- WIrO4 (Cmmm): GGA-PBE DOS near EF (about ±0.2 eV) 0.278 states/eV per atom, isotropic shear modulus μ (Hill approximation) 92.41 GPa, E_VRH 248.2 GPa, polycrystalline Poisson's ratio ν (Hill average) 0.343, longitudinal wave velocity of the polycrystalline aggregate 5.995 km s⁻¹, polycrystalline transverse sound velocity 2.933 km s⁻¹
- L12 Pd3Fe (Pm-3m): revPBE DOS near EF (about ±0.2 eV) 0.771 states/eV per atom, ⟨vF⟩ 3.211 10⁵ m/s, spin polarization ratio near the Fermi energy -46.59 %, maximum site-projected spin moment 3.384 μB; vs expt.: ordered moment 2.73 μB (Cu3Au type, for Fe, 300 K, neutron diffraction and magnetization)
- Ni (nickel), (311) slab, film thickness 8.3 Å: DFT-LDA DOS near EF (about ±0.2 eV) 1.697 states/eV per atom, spin polarization ratio near the Fermi energy -75.76 %, maximum site-projected spin moment 0.682 μB
- CsCl-type LiHg (110) surface (Pm-3m), film thickness 11.5 Å: GGA-PBEsol DOS near EF (about ±0.2 eV) 0.387 states/eV per atom
- CoNiSi2 (010) surface (Pmc2_1), film thickness 11.5 Å: DFT-LDA DOS near EF (about ±0.2 eV) 0.488 states/eV per atom
- RuCoGeSi (001) surface (P2_1), film thickness 14.1 Å: DFT-LDA DOS near EF (about ±0.2 eV) 0.838 states/eV per atom, spin polarization ratio near the Fermi energy -13.04 %, maximum site-projected spin moment 0.502 μB
- MnZn (110) surface (Pm-3m), film thickness 4.2 Å: WC (remark: not the ground state) DOS near EF (about ±0.2 eV) 1.464 states/eV per atom, spin polarization ratio near the Fermi energy -64.18 %, maximum site-projected spin moment 3.421 μB
- InGaTe2 (R-3m): GGA-PBEsol DOS near EF (about ±0.2 eV) 0.455 states/eV per atom, ⟨vF⟩ 8.475 10⁵ m/s
- orthorhombic iron tetraboride (010) surface, film thickness 7.9 Å: GGA-PBEsol DOS near EF (about ±0.2 eV) 0.331 states/eV per atom, spin polarization ratio near the Fermi energy -17.74 %, maximum site-projected spin moment 0.489 μB
- NbWS4 (Cm), sheet, 2-layer slab: GGA-PBE DOS near EF (about ±0.2 eV) 0.481 states/eV per atom
- D019 Mg3Sn: GGA-PBEsol DOS near EF (about ±0.2 eV) 0.443 states/eV per atom
- NiZnSe2 (11-20) surface (R-3m), film thickness 5.4 Å: r2SCAN meta-GGA DOS near EF (about ±0.2 eV) 0.653 states/eV per atom
- ZrTiN (Pmn21), (100) surface, 7.9 Å film: GGA-PBE DOS near EF (about ±0.2 eV) 0.866 states/eV per atom
- PdPtSbI (11-20) surface (P3m1), film thickness 6.3 Å: GGA-PBE (remark: doubtful) DOS near EF (about ±0.2 eV) 0.214 states/eV per atom
- YRh2Si2 (I4/mmm): DFT-LDA DOS near EF (about ±0.2 eV) 0.459 states/eV per atom
- L12 LaPd3 (Pm-3m): GGA-PBEsol (remark: doubtful) DOS near EF (about ±0.2 eV) 0.246 states/eV per atom